Simulation summary

- Fe7Pd2 (space group P-3m1): EAM (force field) lowest optical phonon at the zone centre (negative if imaginary) 96.32 cm⁻¹
- InAt (space group Fm-3m): HLE17 mean electron effective mass 0.30 m_e
- niobium tungsten zirconium sulfide (NbWZr2S8) (space group P3m1), under 0.5 GPa: HSE06+D3(BJ) theoretical band gap 0.00 eV
- YBrClI (space group P-1): LDA (remark: doubtful) mean electron effective mass 1.27 m_e
- Sn2Ge2SeTe3 (space group I4/mmm): r2SCAN volume 28.3 Å³/atom
- zirconium cobalt silicide (ZrCoSi3) (space group Cmmm): PBEsol bulk modulus 164 GPa
- ZrBi2Ag2O4Se2 (space group I4/mmm): PBEsol hole mass (harmonic mean over directions) 0.535 m_e, median energy of the optical transitions 3.907 eV
- wurtzite-derived Mg2PN3, biaxially strained by +2.4% in the (100) plane: PBEsol mean electron effective mass 0.37 m_e
- vanadium gallium sulfide (V2GaS4) (space group I41/amd), ε_[110] = +1%, uniaxial: PBEsol mean transverse strain -0.365 %
- Pb3SSeTe (space group P3m1): LDA (remark: doubtful: the gap is so narrow that the bands may be inverted) hole mass (harmonic mean over directions) 0.100 m_e
- zirconium hafnium silicide (ZrHfSi) (space group I4/mmm): PET-OMat-S (machine-learned potential) shear modulus (Hill average) 54.81 GPa, Young's modulus (Hill average) 142.6 GPa, elastic constant C11 161.3 GPa, elastic constant C12 109.1 GPa, elastic constant C13 78.39 GPa, elastic constant C33 222.8 GPa
- indium phosphide, sheared by +6.75% between the [001] and [110] axes: TASK theoretical band gap 1.44 eV; vs expt.: unstrained InP (sphalerite, F-43m): band gap 1.35 eV (at Γ)
- cobalt platinum germanide (Co3PtGe4) (space group C2/m): HSE12s volume 13.6 Å³/atom
- InGa3AsBi3 (space group Amm2): MS2 (remark: doubtful: it includes the strain energy of another functional's geometry) formation energy 0.01 eV/atom
- Ba-Sn compound Ba5Sn (space group P4/mmm): HSE06 density of states within about 0.2 eV of the Fermi level 0.955 states/eV per atom
- C6H15Cl3CuN2O (space group Pna21), under 1.5 GPa: HSE06+D3(BJ) largest spin moment on one atom 0.688 μB